DFT results

PBEsol predicts that ZnZrF<sub>6</sub> (zinc zirconium fluoride) (R-3, rhombohedral) (ε_[0001] = +1.6%, uniaxial) has a total (electronic + ionic) dielectric constant of 7.2. PBEsol gives Li3Ag2AuF6 (C2/m) a total (electronic + ionic) dielectric constant of 8.4. PBEsol gives NaScS<sub>2</sub> (sodium scandium sulfide) (R3m, rhombohedral) a total (electronic + ionic) dielectric constant of 15.9. r²SCAN predicts that Sr<sub>2</sub>Ca<sub>2</sub>SbBiO (I4mm, tetragonal) (ε_[001] = -1%, uniaxial) (remark: doubtful) has a total (electronic + ionic) dielectric constant of 18.0.